Relaxed structures from a DFT study of Ti on Zn's site in MgZn7Se8 (F-43m)

They can include metastable forms and reference structures, such as a clean host or a free molecule. Learned potentials proposed many of the starting structures, and made any amorphous part.

A periodic cell (Mg4Se32TiZn27, charge +2), relaxed in r2SCAN:
64
Lattice="0 11.4043 0 -11.4043 0 0 0 0 11.4043" pbc="T T T"
Zn -2.843 2.837 0
Zn -2.843 8.562 0.001
Se -4.271 1.427 1.426
Se -7.157 4.248 1.435
Se -1.427 4.271 1.422
Se -9.976 7.134 1.424
Se -4.245 7.162 1.444
Se -7.132 9.975 1.422
Se -1.453 9.952 1.448
Se -9.948 1.458 1.455
Zn -5.767 2.796 2.795
Zn -0.003 2.839 2.84
Zn -8.613 5.633 2.792
Zn -2.804 5.755 2.795
Zn -5.653 8.599 2.802
Zn -0.009 8.561 2.838
Zn -8.566 11.4 2.837
Zn -2.845 11.395 2.839
Se -7.162 1.441 4.24
Se -9.961 4.241 4.243
Se -1.451 7.159 4.239
Se -4.245 9.953 4.241
Se -1.428 1.427 4.264
Se -4.294 4.279 4.29
Se -7.125 7.109 4.29
Se -9.978 9.976 4.263
Zn -8.607 2.793 5.638
Zn -2.805 8.598 5.648
Mg -5.697 0 5.694
Ti -5.679 5.726 5.673
Mg 0 5.707 5.693
Zn -0.002 11.402 5.699
Zn -2.795 2.791 5.765
Zn -8.613 8.608 5.761
Se -9.973 1.429 7.132
Se -7.076 4.328 7.071
Se -4.294 7.109 7.121
Se -1.428 9.976 7.129
Se -4.247 1.443 7.158
Se -1.441 4.248 7.151
Se -9.961 7.159 7.156
Se -7.155 9.96 7.15
Zn -5.64 2.797 8.605
Zn -0.004 2.838 8.56
Zn -2.796 5.635 8.607
Zn -8.608 5.761 8.599
Zn -5.769 8.604 8.607
Zn -0.002 8.56 8.56
Zn -8.561 11.397 8.559
Zn -2.845 11.4 8.56
Se -1.46 1.456 9.943
Se -9.947 9.944 9.942
Se -7.135 1.43 9.968
Se -4.245 4.242 9.959
Se -9.973 4.269 9.968
Se -1.429 7.135 9.972
Se -7.164 7.156 9.956
Se -4.271 9.975 9.971
Mg -11.4 0.003 11.396
Zn -8.564 2.839 11.401
Mg -5.698 5.708 11.399
Zn -0.001 5.703 11.401
Zn -8.565 8.559 11.402
Zn -5.702 11.403 11.401

A periodic cell (Mg4Se32TiZn27, net moment 2 μB), relaxed in r2SCAN with forces of up to 0.16 eV/Å left:
64
Lattice="0 11.4043 0 -11.4043 0 0 0 0 11.4043" pbc="T T T"
Zn -8.556 2.846 0.006
Zn -2.851 8.553 0.008
Se -4.264 1.408 1.406
Se -1.409 4.263 1.401
Se -9.995 7.139 1.406
Se -1.455 9.949 1.447
Se -7.141 9.995 1.4
Se -9.945 1.459 1.455
Se -7.16 4.243 1.453
Se -4.24 7.164 1.459
Zn -8.559 0.002 2.844
Zn -11.401 2.844 2.845
Zn -5.702 2.816 2.815
Zn -8.588 5.702 2.815
Zn -2.816 5.696 2.815
Zn -5.709 8.588 2.815
Zn -0.016 8.553 2.841
Zn -2.85 11.387 2.842
Se -7.166 1.459 4.235
Se -9.945 4.238 4.235
Se -4.202 4.201 4.201
Se -7.203 7.202 4.201
Se -1.46 7.164 4.238
Se -4.24 9.944 4.238
Se -1.412 1.407 4.256
Se -9.997 9.992 4.256
Mg -5.699 0.005 5.697
Zn -8.588 2.815 5.705
Zn -2.815 2.814 5.698
Mg -11.4 5.705 5.696
Ti -5.694 5.711 5.693
Zn -8.59 8.589 5.697
Zn -2.817 8.588 5.706
Zn -0.002 11.402 5.694
Se -9.995 1.408 7.136
Se -1.407 9.997 7.137
Se -4.239 1.462 7.162
Se -7.195 4.209 7.193
Se -1.457 4.245 7.155
Se -9.942 7.164 7.161
Se -4.202 7.202 7.202
Se -7.159 9.947 7.154
Zn -0.014 2.845 8.549
Zn -8.557 11.388 8.549
Zn -2.853 0.003 8.552
Zn -5.708 2.815 8.587
Zn -8.59 5.694 8.586
Zn -2.815 5.701 8.586
Zn -11.4 8.55 8.552
Zn -5.704 8.589 8.587
Se -1.46 1.456 9.94
Se -4.24 4.24 9.941
Se -7.164 7.163 9.94
Se -9.948 9.944 9.94
Se -7.144 1.407 9.988
Se -9.996 4.259 9.989
Se -1.41 7.142 9.991
Se -4.261 9.993 9.991
Mg -11.4 0.004 11.398
Zn -2.853 2.843 11.393
Mg -5.699 5.705 11.399
Zn -0.001 5.703 11.397
Zn -8.56 8.55 11.392
Zn -5.701 11.402 11.398

A periodic cell (Mg4Se32TiZn27, charge +1, net moment 1 μB), relaxed in r2SCAN with forces of up to 0.12 eV/Å left:
64
Lattice="0 11.4043 0 -11.4043 0 0 0 0 11.4043" pbc="T T T"
Zn -2.849 8.554 0.003
Se -4.277 1.409 1.413
Se -7.166 4.239 1.443
Se -1.423 4.264 1.407
Se -9.995 7.126 1.413
Se -1.457 9.948 1.442
Se -7.142 9.979 1.404
Se -9.949 1.456 1.453
Se -4.243 7.162 1.454
Zn -5.743 2.8 2.804
Zn -0.012 2.832 2.837
Zn -8.604 5.661 2.804
Zn -2.807 5.726 2.803
Zn -5.68 8.599 2.802
Zn -0.018 8.553 2.832
Zn -8.572 11.391 2.833
Zn -2.853 11.385 2.833
Se -7.174 1.445 4.234
Se -9.956 4.229 4.236
Se -4.264 4.255 4.218
Se -7.146 7.144 4.217
Se -1.458 7.163 4.24
Se -4.241 9.945 4.24
Se -1.435 1.417 4.264
Se -9.986 9.969 4.263
Mg -5.7 0.003 5.695
Zn -8.581 2.818 5.678
Zn -2.822 2.815 5.728
Mg -11.4 5.703 5.694
Ti -5.682 5.723 5.687
Zn -8.589 8.583 5.726
Zn -2.824 8.579 5.68
Zn -0.008 11.396 5.692
Se -9.979 1.421 7.125
Se -1.426 9.976 7.127
Se -4.237 1.449 7.162
Se -1.449 4.239 7.153
Se -7.124 4.278 7.163
Se -4.262 7.143 7.19
Se -9.954 7.166 7.159
Se -7.164 9.953 7.151
Zn -5.673 2.806 8.593
Zn -0.01 2.83 8.557
Zn -8.598 5.73 8.591
Zn -2.807 5.659 8.597
Zn -5.745 8.596 8.596
Zn -0.01 8.551 8.56
Zn -8.569 11.389 8.557
Zn -2.854 11.389 8.562
Se -1.465 1.448 9.94
Se -7.166 7.161 9.948
Se -9.954 9.939 9.941
Se -7.141 1.416 9.971
Se -4.24 4.236 9.952
Se -9.985 4.261 9.971
Se -1.426 7.132 9.982
Se -4.274 9.976 9.984
Mg -11.401 0.002 11.396
Zn -8.568 2.834 11.396
Zn -2.851 2.826 11.402
Mg -5.7 5.703 11.4
Zn -0.007 5.694 11.392
Zn -8.576 8.546 11.396
Zn -5.71 11.396 11.394

A periodic cell (Mg4Se32TiZn27, charge +2), relaxed in r2SCAN:
64
Lattice="0 11.4043 0 -11.4043 0 0 0 0 11.4043" pbc="T T T"
Se -4.293 1.428 1.426
Se -1.434 4.273 1.43
Se -9.98 7.147 1.422
Se -7.132 9.98 1.418
Se -9.947 1.493 1.507
Se -7.156 4.244 1.458
Se -4.242 7.165 1.451
Se -1.448 9.945 1.453
Ti -0.018 2.877 2.826
Zn -8.505 5.763 2.79
Zn -2.909 11.345 2.784
Zn -5.705 2.852 2.85
Zn -2.912 5.761 2.915
Zn -5.702 8.553 2.85
Zn -0.01 8.552 2.85
Zn -8.501 11.332 2.922
Se -7.16 1.465 4.237
Se -1.387 1.467 4.235
Se -9.947 4.195 4.209
Se -1.454 7.168 4.244
Se -4.241 9.948 4.249
Se -4.292 4.276 4.274
Se -7.132 7.13 4.277
Se -9.983 9.959 4.279
Zn -5.707 5.713 5.712
Mg -0.023 5.725 5.717
Zn -8.545 8.548 5.724
Zn -2.859 8.548 5.709
Mg -5.702 11.402 5.705
Zn -8.501 2.779 5.774
Zn -2.908 2.918 5.76
Zn -11.344 11.348 5.759
Se -9.984 1.424 7.148
Se -7.132 4.283 7.125
Se -4.276 7.129 7.128
Se -1.433 9.982 7.124
Se -4.24 1.454 7.157
Se -1.448 4.25 7.161
Se -9.945 7.156 7.155
Se -7.155 9.949 7.157
Zn -2.854 5.706 8.548
Zn -5.702 2.852 8.552
Zn -0.011 2.853 8.555
Zn -8.548 5.719 8.553
Zn -11.399 8.554 8.552
Zn -5.704 8.554 8.552
Zn -8.545 11.382 8.558
Zn -2.858 11.398 8.557
Se -1.454 1.458 9.939
Se -4.243 4.251 9.941
Se -7.159 7.164 9.941
Se -9.945 9.951 9.95
Se -7.132 1.425 9.974
Se -9.98 4.28 9.96
Se -1.431 7.133 9.973
Se -4.276 9.98 9.976
Zn -2.914 2.785 11.344
Zn -8.503 2.913 11.342
Zn -11.351 5.76 11.347
Mg -5.703 5.713 11.395
Zn -8.547 8.553 11.386
Zn -2.855 8.559 11.399
Zn -5.708 11.394 11.393
Mg -0.024 11.388 11.381

A periodic cell (Mg4Se32TiZn27, atomic moments summing to 1.6 μB), relaxed in r2SCAN with forces of up to 0.18 eV/Å left:
64
Lattice="0 11.4043 0 -11.4043 0 0 0 0 11.4043" pbc="T T T"
Se -1.503 4.352 1.349
Se -9.86 1.393 1.393
Se -4.281 1.425 1.423
Se -9.978 7.132 1.423
Se -4.254 7.184 1.444
Se -7.112 9.962 1.409
Se -7.155 4.252 1.451
Se -1.458 9.953 1.458
Ti -0.002 2.857 2.845
Zn -8.515 5.74 2.849
Zn -2.891 5.733 2.848
Zn -5.705 8.551 2.848
Zn -5.71 2.852 2.85
Zn -0.004 8.556 2.851
Zn -8.516 11.364 2.853
Zn -2.887 11.372 2.856
Se -7.158 1.458 4.244
Se -1.46 7.161 4.238
Se -1.497 1.356 4.346
Se -9.86 4.309 4.309
Se -4.281 4.279 4.277
Se -7.114 7.15 4.288
Se -4.255 9.924 4.254
Se -9.978 9.979 4.277
Mg -5.698 0.001 5.702
Zn -8.516 2.849 5.742
Zn -2.887 2.846 5.735
Mg -11.4 5.725 5.718
Zn -5.7 5.707 5.704
Zn -2.852 8.54 5.706
Zn -8.556 8.562 5.708
Zn -0.008 11.369 5.737
Se -9.978 1.425 7.127
Se -7.112 4.293 7.144
Se -4.279 7.132 7.129
Se -1.438 9.962 7.144
Se -4.255 1.448 7.182
Se -1.458 4.244 7.153
Se -9.936 7.173 7.168
Se -7.158 9.949 7.157
Zn -2.849 5.704 8.539
Zn -8.556 11.398 8.545
Zn -5.705 2.854 8.554
Zn -0.004 2.851 8.551
Zn -8.558 5.708 8.56
Zn -11.397 8.554 8.551
Zn -5.709 8.556 8.55
Zn -2.852 11.399 8.567
Se -1.461 1.464 9.944
Se -4.254 4.258 9.922
Se -7.161 7.166 9.94
Se -9.936 9.938 9.932
Se -7.114 1.415 9.956
Se -9.978 4.279 9.974
Se -1.437 7.149 9.956
Se -4.279 9.977 9.974
Zn -8.515 2.853 11.367
Zn -2.891 2.854 11.373
Mg -5.7 5.711 11.396
Zn -0.007 5.738 11.369
Zn -8.558 8.546 11.398
Zn -2.849 8.567 11.402
Mg -11.401 11.389 11.381
Zn -5.7 11.402 11.399

A periodic cell (Mg4Se32TiZn27, charge +1, atomic moments summing to 0.9 μB), relaxed in r2SCAN with forces of up to 0.11 eV/Å left:
64
Lattice="0 11.4043 0 -11.4043 0 0 0 0 11.4043" pbc="T T T"
Se -4.295 1.415 1.418
Se -1.491 4.303 1.398
Se -9.983 7.137 1.423
Se -7.131 9.97 1.415
Se -9.886 1.459 1.457
Se -7.147 4.25 1.452
Se -4.244 7.18 1.452
Se -1.454 9.954 1.456
Ti -0.009 2.873 2.829
Zn -8.504 5.754 2.813
Zn -2.891 11.369 2.823
Zn -5.704 2.85 2.851
Zn -2.907 5.743 2.888
Zn -5.701 8.56 2.851
Zn -0.018 8.552 2.85
Zn -8.512 11.349 2.894
Se -7.154 1.458 4.244
Se -9.885 4.245 4.244
Se -1.459 7.159 4.242
Se -4.238 9.937 4.249
Se -1.458 1.421 4.282
Se -4.295 4.283 4.286
Se -7.124 7.144 4.281
Se -9.983 9.966 4.279
Zn -2.891 2.879 5.738
Zn -5.713 5.719 5.719
Mg -0.004 5.715 5.709
Zn -2.855 8.542 5.712
Zn -8.549 8.552 5.724
Zn -11.376 11.368 5.738
Mg -5.691 11.401 5.706
Zn -8.511 2.808 5.757
Se -9.983 1.423 7.14
Se -7.13 4.287 7.136
Se -4.278 7.133 7.131
Se -1.431 9.979 7.127
Se -4.238 1.453 7.17
Se -1.454 4.246 7.152
Se -9.944 7.161 7.159
Se -7.155 9.948 7.158
Zn -5.702 2.852 8.545
Zn -2.85 5.707 8.54
Zn -0.018 2.852 8.554
Zn -8.554 5.719 8.558
Zn -11.4 8.555 8.551
Zn -5.707 8.555 8.551
Zn -8.549 11.382 8.554
Zn -2.855 11.394 8.564
Se -1.459 1.46 9.947
Se -4.244 4.251 9.926
Se -7.159 7.166 9.94
Se -9.945 9.947 9.945
Se -7.124 1.421 9.962
Se -9.983 4.279 9.969
Se -1.43 7.136 9.97
Se -4.278 9.975 9.973
Zn -2.908 2.814 11.363
Zn -8.504 2.889 11.352
Zn -11.381 5.74 11.366
Mg -5.693 5.715 11.392
Zn -8.555 8.548 11.387
Zn -2.849 8.566 11.399
Zn -5.714 11.387 11.387
Mg -0.004 11.398 11.391

A periodic cell (Mg8Se64TiZn55, charge +2), relaxed in r2SCAN:
128
Lattice="-11.4043 0 11.4043 0 11.4043 11.4043 -11.4043 11.4043 0" pbc="T T T"
Zn -2.83 2.831 0.021
Mg -5.701 5.697 0.034
Zn -8.572 8.573 0.021
Zn -2.835 0.019 2.835
Zn -0.021 2.832 2.831
Zn -11.387 8.57 2.836
Zn -8.572 11.385 2.832
Zn -5.701 2.857 2.859
Zn -8.548 5.705 2.858
Zn -2.859 5.701 2.859
Zn -5.705 8.546 2.859
Se -4.278 4.275 4.278
Se -7.128 7.125 4.278
Se -9.975 9.973 4.28
Se -12.834 12.831 4.281
Zn -14.192 8.618 5.634
Zn -8.619 14.189 5.629
Mg -5.703 0.029 5.703
Zn -8.547 2.857 5.705
Zn -2.859 2.857 5.701
Mg -11.372 5.698 5.705
Zn -5.703 5.702 5.703
Mg -0.033 5.698 5.701
Zn -8.548 8.546 5.701
Zn -2.858 8.546 5.705
Zn -11.406 11.402 5.685
Mg -5.702 11.368 5.704
Se -7.128 4.275 7.129
Se -4.278 7.125 7.128
Se -12.833 9.974 7.136
Se -9.978 12.829 7.132
Se -9.941 7.16 7.164
Se -7.164 9.937 7.164
Se -15.648 12.867 7.163
Se -12.871 15.644 7.163
Zn -5.705 2.857 8.547
Zn -8.547 5.701 8.548
Zn -2.859 5.705 8.547
Zn -11.387 8.548 8.55
Zn -5.701 8.546 8.548
Zn -8.547 11.39 8.548
Zn -11.421 14.262 8.548
Zn -8.573 0.021 8.573
Zn -11.386 2.832 8.574
Zn -14.192 5.637 8.617
Zn -17.178 8.618 8.618
Zn -0.021 8.573 8.572
Zn -14.261 11.423 8.55
Zn -2.832 11.386 8.573
Zn -5.63 14.191 8.62
Zn -8.62 17.183 8.619
Se -7.163 7.16 9.942
Se -9.944 9.946 9.945
Se -12.861 12.862 9.947
Se -15.647 15.644 9.94
Se -9.975 4.277 9.976
Se -12.831 7.133 9.979
Se -15.675 9.975 9.977
Se -4.279 9.973 9.975
Se -18.53 12.832 9.976
Se -7.131 12.829 9.979
Se -9.978 15.677 9.977
Se -12.834 18.527 9.976
Zn -8.574 2.832 11.386
Zn -11.405 5.684 11.405
Mg -5.704 5.698 11.373
Zn -14.261 8.549 11.422
Zn -8.55 8.548 11.387
Zn -2.836 8.57 11.387
Zn -17.125 11.404 11.405
Mg -11.404 11.402 11.405
Zn -5.685 11.403 11.407
Zn -14.261 14.26 11.387
Zn -8.548 14.262 11.42
Zn -11.406 17.124 11.406
Mg -11.406 22.802 11.407
Se -12.835 4.278 12.836
Se -9.977 7.133 12.832
Se -18.529 9.972 12.836
Se -7.136 9.974 12.834
Se -15.676 12.829 12.831
Se -4.28 12.832 12.835
Se -18.567 15.647 12.844
Se -12.833 15.674 12.832
Se -9.976 18.527 12.834
Se -15.652 18.562 12.842
Se -15.646 7.161 12.87
Se -12.864 9.946 12.864
Se -21.352 12.859 12.862
Se -9.947 12.863 12.861
Se -7.164 15.644 12.871
Se -12.865 21.346 12.866
Zn -8.617 5.636 14.192
Zn -5.636 8.617 14.192
Zn -17.175 14.193 14.192
Zn -14.191 17.179 14.19
Zn -11.423 8.549 14.261
Zn -14.262 11.389 14.261
Zn -8.55 11.424 14.26
Zn -11.388 14.261 14.261
Se -12.869 7.161 15.647
Se -15.645 9.937 15.646
Se -7.163 12.867 15.648
Se -21.37 15.647 15.647
Se -9.939 15.644 15.647
Se -15.649 21.368 15.649
Se -9.977 9.975 15.674
Se -18.562 12.84 15.65
Se -12.831 12.829 15.676
Se -15.698 15.702 15.699
Se -18.499 18.502 15.716
Se -12.842 18.561 15.653
Zn -11.405 11.404 17.124
Ti -17.103 17.094 17.107
Zn -8.618 8.619 17.176
Zn -14.191 14.192 17.176
Se -12.835 9.973 18.529
Se -9.976 12.832 18.53
Se -18.514 15.704 18.512
Se -15.712 18.506 18.501
Se -15.649 12.841 18.564
Se -12.843 15.647 18.568
Se -21.374 18.563 18.562
Se -18.566 21.37 18.566
Se -12.86 12.858 21.354
Se -15.646 15.647 21.371
Se -18.562 18.562 21.374
Se -21.35 21.348 21.351

A periodic cell (Mg8Se64TiZn55, net moment 2 μB), relaxed in r2SCAN:
128
Lattice="-11.4043 0 11.4043 0 11.4043 11.4043 -11.4043 11.4043 0" pbc="T T T"
Zn -2.85 2.851 0.003
Mg -5.702 5.701 0.002
Zn -8.554 8.555 0.003
Mg -11.404 11.402 0.002
Zn -2.85 0.003 2.852
Zn -5.703 2.853 2.853
Zn -0.001 2.851 2.852
Zn -8.553 5.704 2.852
Zn -2.852 5.704 2.854
Zn -11.404 8.556 2.852
Zn -5.703 8.554 2.853
Zn -8.555 11.406 2.852
Se -4.276 4.275 4.278
Se -7.128 7.128 4.278
Se -9.978 9.978 4.277
Se -12.83 12.83 4.278
Zn -8.553 2.853 5.704
Zn -2.852 2.853 5.704
Mg -11.403 5.701 5.704
Zn -5.703 5.703 5.704
Zn -14.231 8.579 5.705
Zn -8.553 8.555 5.704
Zn -2.851 8.554 5.704
Mg -17.106 11.403 5.704
Zn -11.404 11.406 5.7
Mg -5.701 11.402 5.704
Zn -8.577 14.234 5.706
Mg -11.404 17.105 5.704
Se -7.128 4.276 7.13
Se -4.276 7.128 7.13
Se -12.818 9.99 7.136
Se -9.99 12.818 7.136
Se -9.945 7.16 7.162
Se -7.161 9.944 7.163
Se -15.648 12.863 7.162
Se -12.865 15.647 7.163
Zn -8.555 0.003 8.556
Zn -11.404 2.852 8.557
Zn -5.702 2.853 8.554
Zn -14.232 5.704 8.579
Zn -8.553 5.704 8.555
Zn -2.851 5.704 8.555
Zn -17.108 8.579 8.579
Zn -11.4 8.554 8.555
Zn -5.703 8.555 8.555
Zn -0.001 8.555 8.556
Zn -14.257 11.412 8.556
Zn -8.553 11.401 8.555
Zn -2.851 11.406 8.556
Zn -5.704 14.234 8.579
Zn -11.411 14.257 8.556
Zn -8.578 17.107 8.579
Se -7.159 7.16 9.948
Se -9.944 9.945 9.947
Se -12.862 12.862 9.95
Se -15.647 15.647 9.946
Se -9.977 4.275 9.98
Se -12.818 7.133 9.993
Se -15.676 9.989 9.992
Se -4.275 9.977 9.98
Se -18.533 12.831 9.98
Se -7.133 12.818 9.993
Se -9.99 15.676 9.992
Se -12.831 18.533 9.98
Zn -8.555 2.852 11.406
Zn -11.404 5.697 11.407
Zn -14.256 8.555 11.411
Zn -8.553 8.554 11.402
Zn -2.851 8.556 11.406
Zn -17.113 11.406 11.407
Mg -11.404 11.402 11.406
Zn -5.697 11.405 11.406
Zn -14.256 14.257 11.402
Zn -8.554 14.257 11.412
Mg -17.105 17.105 11.406
Zn -11.405 17.112 11.406
Se -12.831 4.274 12.834
Se -9.99 7.133 12.821
Se -18.534 9.977 12.834
Se -7.133 9.99 12.821
Se -15.676 12.818 12.821
Se -4.275 12.83 12.833
Se -12.819 15.676 12.821
Se -9.978 18.533 12.833
Se -15.648 7.16 12.865
Se -12.863 9.945 12.865
Se -21.351 12.862 12.863
Se -9.947 12.862 12.864
Se -18.568 15.646 12.864
Se -7.161 15.647 12.866
Se -15.647 18.567 12.862
Se -12.863 21.35 12.865
Zn -8.576 5.704 14.235
Zn -5.703 8.579 14.234
Zn -17.107 14.234 14.235
Zn -14.231 17.109 14.233
Zn -11.41 8.555 14.257
Zn -14.255 11.401 14.257
Zn -8.554 11.411 14.258
Zn -11.4 14.256 14.257
Se -15.647 9.944 15.649
Se -18.566 12.861 15.65
Se -21.351 15.645 15.647
Se -15.619 15.622 15.622
Se -9.943 15.647 15.649
Se -18.588 18.591 15.626
Se -12.86 18.567 15.649
Se -15.644 21.352 15.647
Se -12.863 7.16 15.65
Se -9.99 9.989 15.678
Se -12.818 12.818 15.679
Se -7.16 12.863 15.651
Zn -8.577 8.578 17.109
Zn -11.405 11.405 17.114
Zn -14.232 14.234 17.109
Ti -17.104 17.1 17.11
Se -12.831 9.977 18.536
Se -9.978 12.831 18.535
Se -15.647 12.861 18.568
Se -18.592 15.623 18.594
Se -12.861 15.646 18.57
Se -21.353 18.567 18.568
Se -15.622 18.592 18.592
Se -18.568 21.352 18.57
Se -12.861 12.862 21.353
Se -15.645 15.646 21.353
Se -18.566 18.566 21.355
Se -21.349 21.35 21.351

A periodic cell (Mg8Se64TiZn55, charge +1, net moment 1 μB), relaxed in r2SCAN:
128
Lattice="-11.4043 0 11.4043 0 11.4043 11.4043 -11.4043 11.4043 0" pbc="T T T"
Zn -2.838 2.839 0.016
Mg -5.7 5.702 0.02
Zn -8.563 8.572 0.016
Mg -11.403 11.403 0.004
Zn -2.844 0.009 2.848
Zn -0.01 2.842 2.845
Zn -11.392 8.569 2.846
Zn -8.558 11.404 2.849
Zn -5.702 2.858 2.858
Zn -8.55 5.708 2.857
Zn -2.854 5.705 2.858
Zn -5.702 8.553 2.857
Se -4.276 4.278 4.279
Se -7.127 7.129 4.279
Se -9.972 9.982 4.282
Se -12.833 12.831 4.282
Mg -5.701 0.018 5.704
Zn -8.549 2.858 5.705
Zn -2.854 2.858 5.704
Mg -11.388 5.702 5.705
Zn -5.702 5.706 5.704
Mg -0.014 5.703 5.704
Zn -14.211 8.596 5.671
Zn -8.55 8.553 5.704
Zn -2.853 8.553 5.705
Zn -11.404 11.408 5.697
Mg -5.699 11.386 5.705
Zn -8.595 14.22 5.672
Se -7.127 4.278 7.13
Se -4.276 7.129 7.13
Se -12.825 9.983 7.138
Se -9.982 12.829 7.136
Se -9.943 7.163 7.163
Se -7.162 9.943 7.164
Se -15.647 12.867 7.163
Se -12.865 15.648 7.164
Zn -8.56 0.01 8.562
Zn -11.392 2.841 8.565
Zn -5.703 2.857 8.551
Zn -14.208 5.671 8.602
Zn -8.55 5.705 8.551
Zn -2.853 5.708 8.551
Zn -17.139 8.592 8.592
Zn -11.392 8.554 8.554
Zn -5.701 8.554 8.552
Zn -0.012 8.571 8.564
Zn -14.257 11.419 8.553
Zn -8.549 11.4 8.55
Zn -2.844 11.404 8.561
Zn -5.669 14.225 8.592
Zn -11.414 14.263 8.555
Zn -8.596 17.15 8.601
Se -7.161 7.163 9.943
Se -9.943 9.951 9.946
Se -12.86 12.862 9.949
Se -15.644 15.648 9.941
Se -9.975 4.277 9.978
Se -12.821 7.136 9.988
Se -15.673 9.98 9.982
Se -4.277 9.981 9.975
Se -18.529 12.831 9.976
Se -7.132 12.832 9.982
Se -9.983 15.68 9.986
Se -12.831 18.535 9.978
Zn -8.562 2.842 11.395
Zn -11.403 5.694 11.407
Mg -5.701 5.702 11.387
Zn -14.256 8.554 11.418
Zn -8.551 8.554 11.394
Zn -2.842 8.571 11.394
Zn -17.116 11.407 11.407
Mg -11.403 11.404 11.405
Zn -5.69 11.409 11.406
Zn -14.254 14.263 11.393
Zn -8.552 14.265 11.417
Zn -11.402 17.123 11.405
Se -12.832 4.277 12.836
Se -9.983 7.137 12.826
Se -18.53 9.981 12.839
Se -7.134 9.981 12.831
Se -15.672 12.831 12.829
Se -4.276 12.832 12.838
Se -12.821 15.679 12.825
Se -9.975 18.535 12.835
Se -15.648 18.57 12.849
Se -15.646 7.163 12.869
Se -12.863 9.95 12.865
Se -21.349 12.863 12.865
Se -9.945 12.863 12.861
Se -18.565 15.648 12.853
Se -7.162 15.649 12.871
Se -12.863 21.352 12.868
Zn -8.596 5.673 14.213
Zn -5.669 8.593 14.219
Zn -17.137 14.223 14.219
Zn -14.207 17.15 14.208
Zn -11.415 8.556 14.259
Zn -14.256 11.399 14.261
Zn -8.552 11.42 14.26
Zn -11.392 14.262 14.257
Se -12.864 7.163 15.65
Se -15.644 9.943 15.649
Se -21.36 15.647 15.646
Se -9.941 15.648 15.649
Se -12.846 18.571 15.649
Se -9.981 9.984 15.676
Se -12.823 12.829 15.676
Se -18.558 12.861 15.657
Se -7.16 12.868 15.651
Se -15.632 15.676 15.659
Se -18.564 18.539 15.67
Se -15.649 21.356 15.653
Zn -8.594 8.596 17.14
Zn -11.404 11.408 17.117
Zn -14.212 14.221 17.139
Ti -17.1 17.098 17.11
Se -12.834 9.981 18.532
Se -9.973 12.831 18.532
Se -15.64 18.539 18.549
Se -15.65 12.862 18.561
Se -12.849 15.645 18.572
Se -18.576 15.676 18.554
Se -21.363 18.572 18.568
Se -18.562 21.356 18.564
Se -12.859 12.861 21.354
Se -15.643 15.647 21.365
Se -18.562 18.57 21.368
Se -21.349 21.353 21.351

A periodic cell (Mg4Se32TiZn27, charge +2), relaxed in HSE06:
64
Lattice="0 11.4043 0 -11.4043 0 0 0 0 11.4043" pbc="T T T"
Zn -2.843 2.837 0.002
Zn -8.566 8.56 0.002
Se -4.273 1.428 1.426
Se -7.155 4.248 1.435
Se -1.428 4.272 1.424
Se -9.976 7.131 1.426
Se -4.246 7.159 1.442
Se -7.132 9.975 1.424
Se -1.453 9.951 1.448
Se -9.947 1.457 1.452
Zn -5.772 2.791 2.789
Zn -0.006 2.838 2.839
Zn -8.615 5.63 2.787
Zn -2.797 5.759 2.791
Zn -5.646 8.606 2.794
Zn -0.004 8.562 2.837
Zn -8.566 11.398 2.837
Zn -2.843 11.4 2.838
Se -7.16 1.441 4.241
Se -9.963 4.244 4.242
Se -1.447 7.158 4.241
Se -4.246 9.956 4.241
Se -1.431 1.428 4.268
Se -4.306 4.296 4.301
Se -7.108 7.097 4.301
Se -9.976 9.974 4.267
Zn -8.613 2.79 5.632
Zn -2.798 8.606 5.641
Mg -5.698 0.001 5.694
Ti -5.688 5.715 5.684
Mg 0.001 5.705 5.693
Zn -0.001 11.403 5.699
Zn -2.792 2.789 5.769
Zn -8.615 8.612 5.767
Se -9.973 1.431 7.128
Se -7.078 4.325 7.073
Se -4.305 7.098 7.104
Se -1.429 9.975 7.126
Se -4.246 1.441 7.155
Se -1.439 4.248 7.151
Se -9.963 7.157 7.154
Se -7.155 9.963 7.15
Zn -8.563 0 8.559
Zn -11.403 2.84 8.559
Zn -5.636 2.791 8.609
Zn -2.792 5.63 8.61
Zn -8.612 5.766 8.606
Zn -5.773 8.611 8.609
Zn -0.006 8.561 8.561
Zn -2.843 11.397 8.561
Se -1.458 1.457 9.942
Se -9.947 9.946 9.942
Se -7.132 1.431 9.968
Se -4.246 4.244 9.959
Se -9.972 4.272 9.967
Se -1.43 7.131 9.971
Se -7.16 7.157 9.957
Se -4.273 9.973 9.971
Mg -11.401 0.003 11.396
Zn -8.563 2.84 11.398
Mg -5.699 5.706 11.399
Zn -0.001 5.7 11.4
Zn -2.843 8.562 11.402
Zn -5.703 11.403 11.401
